Computed values

m-hafnium(IV) oxide, Y-for-Hf substitution neighboring an O-site vacancy, on the O site with 3 Hf neighbours at a mean 2.08 Å, net spin 0 μB at charge -1 and 1 μB at charge -2 / HISS (remark: the pair isn't bound at some charges) / ΔQ (-1/-2) 2.08 amu^½ Å / largest shift in atomic position between the relaxed -1 and -2 charge states 0.12 Å
H/4H-SiC(0001) (1 ML, Si on-top sites), band of the antisymmetric C-H stretch of CH3 bonded to N (the 2nd highest in wavenumber of 3 such; 3 modes per cell) at the reacting site after the step Si-H* + Hf(NMe2)4 → Si-Hf(NMe2)3* + HNMe2, 1.0 nm² cell / rev-vdW-DF2 (remark: the product may have lower forms) / average length of the stretching bonds 1.102 Å
O3 on hydroxylated α-Al2O3 (1-102) with 4.1 on-top OH and 4.1 bridging OH groups per nm², coverage 0.82 per nm², intact / r2SCAN+rVV10 / shortest bond from adsorbate O to surface Al 1.96 Å / maximum change in O–O bond length upon adsorption 0.076 Å
a-LaAlO3, reaction La-O + H2 → La-H + H-O of one molecule with one La-O bond, at one 2.64 Å bond picked as typical, with the attacked La bonded to 7 O, and the leaving O to 2 Al and 1 La at angles of 92° and 113° to the bond / r2SCAN on r2SCAN+rVV10 geometries (remark: barely checked against measurements; a learned potential made the glass; other bonds change too; probably about 0.2 eV too low, to judge by coupled cluster on molecules; the search is unsure in glasses with a metal; the attacked bond doesn't fully break) / ΔE‡ (relative to the separated gas molecule and glass) 2.01 eV / barrier to reaction from the molecule's energetically most favourable state beside the bond 1.76 eV
alpha-quartz silicon(IV) oxide (P3_221), F-for-O substitution neighboring an O-site vacancy, net spin 0 μB at charge +3 and 1 μB at charge +2, in a metastable form at charge +2 / HISS + one-dimensional multiphonon theory with HSE06 coupling (remark: one charge is never the lowest (negative U); the pair isn't bound at some charges; an unsure charge correction; one vibration describes it poorly; from an extrapolated curve; other routes probably dominate; near or past the s-wave limit, so it only shows fast capture; such values missed their lab check badly, and real capture can be far faster) / direct nonradiative multiphonon electron capture cross section at T = 300 K, initial charge state +3 4e-13 cm²
Zn(C2H5)2* dissociation into Zn(C2H5)* and C2H5* on Pt(111) / optB88-vdW//rev-vdW-DF2 (remark: this method puts whole depositions too far uphill) / reaction energy with each species adsorbed separately -1.31 eV
Pd diffusion along the Σ5 (210)[001] symmetric tilt grain boundary in fcc Rh / r2SCAN (remark: this method missed its lab check) / migration energy of the Pd–vacancy pair on Rh sites along [001] 1.30 eV / migration energy of the Pd–vacancy pair on Rh sites along [1-20] 1.41 eV / diffusion barrier of the Pd interstitial or interstitialcy along [001] 1.23 eV / diffusion barrier of the Pd interstitial or interstitialcy along [1-20] 1.61 eV
a 6-atom Pd cluster on Al(111), lowest form found, unreacted with the surface / r2SCAN+rVV10 (remark: this method missed its lab check; a larger cell may hold a lower, longer shape; rests on an intact structure that is metastable against reacting with the surface; this method wrongly makes the bulk metal magnetic) / energy per metal atom referenced to the bulk phase of the metal -0.39 eV
amorphous indium gallium zinc oxide with an atomic ratio of In:Ga:Zn = 3:1:1, O atom (bonded to 2 In and 1 Ga; 2.42 Å from the defect) at interstitial H (charge +1; as a hydroxyl; nearest metals Zn at 2.3 Å, In at 2.6 Å, In at 2.6 Å, In at 2.6 Å and In at 3.0 Å) / LAK on r2SCAN geometries (remark: such values missed their lab check; a learned potential made the glass; the structure isn't a minimum in HSE06; includes a lasting rearrangement of the glass; the sign means little, as η is near 1) / ¹⁷O C_Q 4.42 MHz
the reaction Ru(Me-amd)2(CO)2* → Ru(Me-amd)2(CO)* + CO* on Ru(0001) precovered with 5.0 CH3 per nm², 1.59 nm² cell, Me-amd: N,N'-dimethylacetamidinate / harmonic transition-state theory on rev-vdW-DF2 (remark: this method missed its lab check on clean surfaces' barriers; may be too fast, as any rise to the separated fragments isn't counted) / log10(kf/s⁻¹) at 200 °C 7.3 / log10(kf/s⁻¹) at 300 °C 8.4 / log10(kf/s⁻¹) at 400 °C 9.3
AlN(10-10), with one NH2 on each top Al and one H on each top N, C atom (in C5H5Mg; bonded to H and 2 C; one of 2 alike) of the adsorbed product of the step N-H* + MgCp2 → N-Mg(C5H5)* + CpH, coverage 1.08 per nm² / r2SCAN on r2SCAN+rVV10 geometries (remark: the product may have lower forms) / ground-state QTAIM charge of C -0.16 e / Bader charge of C with the core hole (hole charge included) -1.24 e / core-hole-induced increase in the adsorbate's Bader electron count (overestimates CT) 0.11 / range of initial-state C 1s core-level shifts among like atoms (max − min) 0.14 eV
monoclinic zirconium(IV) oxide, Ta-for-Zr substitution neighboring an Y-for-Zr substitution, charge +1, spin 1/2, about C1 symmetry, nucleus: Ta with 7 O at 1.91 to 2.23 Å, part of the defect, 3.71 Å from the atom with the most spin / r2SCAN on HSE06 geometries / Voronoi spin population of the atom -0.002 electrons